amorphous InGaZnO$_{4}$, Ga atom (bonded to 4 O; 2.90 Å from the defect) at interstitial H (charge -1; as H on metal; nearest metals Ga at 1.7 Å, Zn at 1.8 Å, Ga at 2.9 Å, Zn at 2.9 Å and Ga at 3.2 Å) | r²SCAN (remark: not checked against measurements; a learned potential made the glass; usually not the lowest form at this charge; without the cell's charged background, about 0.2 eV higher per unit of positive charge; with the core hole its sign may differ) | initial-state ΔBE(Ga 1s) vs. the Ga mean in the defect-free film 0.04 eV | initial-state Ga 1s core-level binding energy shift relative to the same atom in the defect-free structure -0.02 eV